Calculated properties

Crystal & Space group & Functional & Result \\
\hline
KPtGe2 & Cmcm & r2SCAN meta-GGA & electronic density of states N(E$_F$) with SO coupling 0.36 per eV per atom \\
AgAuS & P2$_1$/m & r²SCAN+rVV10 shifted to the HSE06 gap & calculated energy difference ΔE (absorption onset minus band gap) 0.02 eV; direct optical absorption onset E$_{onset}$ at 10 μm⁻¹ 2.18 eV; linear absorption coefficient (direct transitions, 589 nm) 7.7 per μm; ideal solar cell efficiency η (thickness L = 0.5 μm, direct absorption) 25.3 % \\
CsCuMnBr$_6$ & P1 & r²SCAN+U+rVV10 & E$_{form}$ -0.98 eV atom⁻¹ \\
Sr$_3$Pt$_2$Sn$_4$ & C2/m & r2SCAN meta-GGA & interband imaginary permittivity ε″ at 0.5 eV 21; interband imaginary permittivity ε″ at 0.75 eV 21; interband imaginary permittivity ε″ at 1 eV 19; interband imaginary permittivity ε″ at 1.25 eV 16; interband imaginary permittivity ε″ at 1.5 eV 23; interband imaginary permittivity ε″ at 2 eV 25 \\
MgZn$_2$Ga$_3$ & Cmmm & r2SCAN meta-GGA & mean Bader charge on magnesium atoms 1.59 e; mean Bader charge on zinc atoms -0.13 e; mean Bader charge on gallium atoms -0.44 e \\
RbK2GeSe3 & C2/m & r²SCAN+rVV10 & Ge 4p electron count per atom (filled states) 2.4; Se 4p electron count per atom (filled states) 4.9; normalized first moment of the occupied Se 4p projected density of states about the VBM -1.32 eV \\
TaNi$_2$B$_4$ & Immm & r2SCAN meta-GGA & L* value 77; CIELAB a* 1; color parameter b* 6; C* (CIELAB color) 6 \\
rhombohedral NdAl3(BO3)4 & - & r2SCAN meta-GGA & Nd 5d electron count per atom (filled states) 1.1; normalized first moment of the occupied Nd 5d projected density of states about the VBM -3.15 eV; Al 3p electron count per atom (filled states) 0.7; normalized first moment of the occupied Al 3p projected density of states about the VBM -4.58 eV; B 2p electron count per atom (filled states) 1.0; normalized first moment of the occupied B 2p projected density of states about the VBM -4.76 eV \\
VI$_2$ & R$\bar{3}$m & r²SCAN+U+rVV10 & CBM effective mass 2.90 m₀ \\
Ca$_5$Ag$_4$Ge & P4/mmm & r2SCAN meta-GGA & mean atoms-in-molecules (AIM) basin volume for Ca 14.9 Å³; mean atoms-in-molecules (AIM) basin volume for Ag 34.5 Å³; mean atoms-in-molecules (AIM) basin volume for Ge 35.1 Å³ \\
Ca$_2$Au$_2$Ge & C2/c & r2SCAN meta-GGA & mean Bader charge on calcium atoms 1.40 e; mean Bader charge on gold atoms -1.06 e; mean Bader charge on germanium atoms -0.69 e \\
C13H11ClF2N2O3 & P-1 & r²SCAN+rVV10 & energy offset between the first and second valence bands 0.16 eV \\
TiRh2Zn & Fm-3m & r2SCAN meta-GGA & real dielectric function ε$_1$(633 nm) 2.9; imaginary part of the dielectric function at 633 nm 18 \\
P$_2$H$_4$I$_3$ & C2/c & r²SCAN+rVV10 & EFG V$_{zz}$ (P) 10.9 ×10²¹ V/m²; η$_Q$(P) 0.73 \\
DyPdGa & Pnma & r2SCAN meta-GGA & elastic stiffness constant C$_{11}$ 132 GPa; elastic stiffness constant C$_{12}$ 68.0 GPa; elastic stiffness constant C$_{13}$ 83.9 GPa; elastic stiffness constant C$_{22}$ 175 GPa; elastic stiffness constant C$_{23}$ 97.0 GPa; elastic stiffness constant C$_{33}$ 156 GPa \\
La2Mg2Rh4B & I4/mmm & r2SCAN meta-GGA & La 5d partial density of states at the Fermi level per eV per La atom 0.39; La 4f partial density of states at the Fermi level per eV per La atom 0.056; Rh 4d partial density of states at the Fermi level per eV per Rh atom 0.42; B 2p partial density of states at the Fermi level per eV per B atom 0.77 \\
Ca$_5$Si$_2$Bi & I4/mcm & r2SCAN meta-GGA & interstitial electron count per f.u. 0.31 \\
LaCuZn$_{11}$ & C2/m & r2SCAN meta-GGA & L* value 87; CIELAB a* -2; color parameter b* -1; C* (CIELAB color) 2 \\
ScNi$_5$Al$_7$ & Imm2 & r2SCAN meta-GGA & E$_{form}$ -0.61 eV atom⁻¹ \\
YTi$_2$Al$_5$ & I4/mmm & r2SCAN meta-GGA & bulk resistivity times mean free path along the axis where the product is largest 40.3 ×10⁻¹⁶ Ω m² \\
RaPtAsO6 & P312 & r2SCAN meta-GGA & mean atomic spin moment of platinum including its induced spin density 1 μ_B \\
LaPdBi & F-43m & r²SCAN+rVV10 & bulk modulus 80 GPa \\
Yb$_6$IrO$_{12}$ & R$\bar{3}$ & r2SCAN meta-GGA & E$_{form}$ -2.94 eV atom⁻¹ \\
La2Pd4Au2Ge & I4/mmm & r2SCAN meta-GGA & Pd–Ge nearest-neighbor distance 2.45 angstrom; Au–Ge nearest-neighbor distance 2.63 angstrom; La–Au nearest-neighbor distance 3.17 angstrom \\
AgNi2VS4 & P-42m & HSE06 hybrid DFT & calculated E$_{gap}$ 1.45 eV \\
Ba$_2$FeV$_2$O$_8$(OH) & P2$_1$/m & r²SCAN+U & elastic stiffness constant C$_{46}$ 1.8 GPa \\
Ti$_3$TaTe$_8$ & R$\bar{3}$m & r²SCAN+rVV10 & Ti–Te nearest-neighbor distance 2.77 angstrom; Ta–Te nearest-neighbor distance 2.79 angstrom \\
Cr$_2$GeVTe$_6$ & R3 & r²SCAN+rVV10 & E$_{form}$ -0.31 eV atom⁻¹ \\
Ca$_2$Ag$_{15}$In$_2$ & R$\bar{3}$m & r2SCAN meta-GGA & interband imaginary permittivity ε″ at 0.5 eV 155; interband imaginary permittivity ε″ at 0.75 eV 77; interband imaginary permittivity ε″ at 1 eV 36; interband imaginary permittivity ε″ at 1.25 eV 21; interband imaginary permittivity ε″ at 1.5 eV 12; interband imaginary permittivity ε″ at 2 eV 5.7 \\
CaTa$_4$Se$_8$ & R$\bar{3}$m & r2SCAN meta-GGA & bare plasma frequency ω$_{pl}$ 3.28 eV; RMS Fermi velocity 4.34 ×10⁵ m/s; ρλ 22.6 ×10⁻¹⁶ Ω m²; lowest plasma frequency ω$_p$ 1.08 eV; largest principal value of ω$_p$ 3.94 eV; figure of merit ρλ along the optimal transport axis 16.1 ×10⁻¹⁶ Ω m² \\
K$_2$BeO$_2$ & P2$_1$/c & r2SCAN meta-GGA & electron effective mass m$_e$* at 4° from the (001) normal 0.45 m₀; conduction-band effective mass along b 0.48 m₀; electron effective mass m$_e$* at 4° from a 0.53 m₀ \\
Cs$_2$KRuOF$_5$ & I4mm & r2SCAN meta-GGA & EFG V$_{zz}$ (O) 4.56 ×10²¹ V/m²; η$_Q$(O) 0.00; modulus of the oxygen nuclear quadrupole coupling e²Qq/h 2.82 MHz; frequency of the uppermost O NQR line 0.846 MHz \\